Calculated properties

- monoclinic AgCa₂Si₂ (C2/m): r²SCAN density 3.68 g/cm³, energy above competing phases 12 meV/atom, cohesive energy 3.78 eV/atom, states at Fermi level 0.31 per eV per atom
- La3CuO (Cmcm): r²SCAN density 6.77 g/cm³, energy above competing phases 52 meV/atom, cohesive energy 4.95 eV/atom, states at Fermi level 0.83 per eV per atom
- monoclinic ScCu₂Te₃ (C2/m): r²SCAN density 6.08 g/cm³, energy above competing phases 7 meV/atom, cohesive energy 3.75 eV/atom, states at Fermi level 0.39 per eV per atom
- cubic Cr₄MnZnS₈ (F4̄3m): r²SCAN density 3.83 g/cm³, energy above competing phases 1 meV/atom, cohesive energy 4.11 eV/atom